Computed values

HSE06 predicts that PbSn2ZnTe4 [P4mm] (at a pressure of 4 GPa) has a density of states within about 0.2 eV of the Fermi level of 0.116 states/eV per atom.
PBEsol predicts that Mn2Hg2S3Te [Pmmm] (remark: not the ground state) has a density of states within about 0.2 eV of the Fermi level of 0.276 states/eV per atom, a spin polarisation near the Fermi level of 39.07 % and a largest spin moment on one atom of 4.369 μB.
MN12-L predicts that SrMgAl3 [I-4m2] has a density of states within about 0.2 eV of the Fermi level of 0.265 states/eV per atom.
OFR2 gives RuSe4 [C2/m] (+3% (001) biaxial strain) a density of states within about 0.2 eV of the Fermi level of 0.294 states/eV per atom.
r2SCAN gives Mg2LiCd3Cu2 [C222] a density of states within about 0.2 eV of the Fermi level of 0.226 states/eV per atom.
PBEsol gives MgHgSe2 [C2/m] a density of states within about 0.2 eV of the Fermi level of 0.299 states/eV per atom.
PBEsol+SOC predicts that CaCoAs2 [P4/nmm] (at a pressure of 6 GPa) has a density of states within about 0.2 eV of the Fermi level of 0.751 states/eV per atom.
OFR2 gives TaAu5 [P4/mmm] a density of states within about 0.2 eV of the Fermi level of 0.446 states/eV per atom.
r2SCAN+SOC predicts that Y2Mn2Ga2B [C2/m] (+0.5% (100) biaxial strain) has a density of states within about 0.2 eV of the Fermi level of 0.586 states/eV per atom.
HSEsol gives Ru2CoNi2Al3 [R3m] (remark: doubtful: the run may have ended in a false, metastable or unconverged electronic or spin state) a density of states within about 0.2 eV of the Fermi level of 0.370 states/eV per atom, a spin polarisation near the Fermi level of -57.57 % and a largest spin moment on one atom of 2.303 μB.
HSE06 gives PdPt5 [C2/m] (at a pressure of 7.5 GPa) a density of states within about 0.2 eV of the Fermi level of 1.108 states/eV per atom.
HSE06 gives Fe6InSb [P4/mmm] (+1.2% (001) biaxial strain) a density of states within about 0.2 eV of the Fermi level of 0.374 states/eV per atom, a spin polarisation near the Fermi level of -40.10 % and a largest spin moment on one atom of 3.158 μB.
PBEsol predicts that Cu4Sn [R-3m] has a density of states within about 0.2 eV of the Fermi level of 0.294 states/eV per atom.
HSEsol predicts that MnPt2PdCo2 [P4mm] has a density of states within about 0.2 eV of the Fermi level of 0.341 states/eV per atom, a spin polarisation near the Fermi level of -35.55 % and a largest spin moment on one atom of 3.846 μB.
r2SCAN gives Ca2TiRh3 [R-3m] (+3.6% biaxial strain in the (11-20) plane, other dimensions held) a density of states within about 0.2 eV of the Fermi level of 0.827 states/eV per atom, an energy relative to the unstrained cell of 34.34 meV/atom and a mean in-plane stress, positive in tension of 8.026 GPa.
HSE06 predicts that CaLaAg [I4mm] (constrained to the CaLaZn lattice) has a density of states within about 0.2 eV of the Fermi level of 0.920 states/eV per atom and a mean Fermi velocity of 4.016 10⁵ m/s.